PBE predicts that In2GaAlN4 (space group Pm, monoclinic) has a polycrystalline shear wave velocity of 3.584 km/s and a θD from the mean sound velocity of 500.2 K.
PBEsol gives the hcp ruthenium (10-10) surface (t_film = 14.0 Å) a DOS near EF (about ±0.2 eV) of 1.165 states/eV per atom.